Simulation summary

Q: What does transition-state theory on rev-vdW-DF2//r²SCAN+rVV10 (no better than guessing on published processes) give for the initial uptake of bis(acetylacetonato)dicarbonylruthenium after the inhibitor (dimethylamino)trimethylsilane (100 Pa; a full layer wherever it stays) on bare Ru(0001) versus methylated amorphous SiO2 (a model of SiOCH), with 2.8 Si-CH3 and 1.4 OH per nm² (precursor at 10 Pa) (remark: this method missed its lab check on sticking probabilities; first steps on ideal surfaces, not a film's selectivity; one patch of a glass that a learned potential made; the limits are for a further step that takes 1 s or no time; the slab may have a lower form; this approach missed its lab check on selectivity; uptake on Ru(0001) is rough; uptake on SiOCH is rough)?
A: The lower limit of the common logarithm of the Ru(0001)-to-SiOCH uptake-rate ratio at 150 °C is 13.3, the lower limit of the common logarithm of the Ru(0001)-to-SiOCH uptake-rate ratio at 250 °C is 9.9, the lower limit of the common logarithm of the Ru(0001)-to-SiOCH uptake-rate ratio at 350 °C is 6.3, the upper bound on log10 of the uptake-rate ratio, Ru(0001) to SiOCH, at 150 °C is 14.5, the upper bound on log10 of the uptake-rate ratio, Ru(0001) to SiOCH, at 250 °C is 11.7 and the upper bound on log10 of the uptake-rate ratio, Ru(0001) to SiOCH, at 350 °C is 9.8.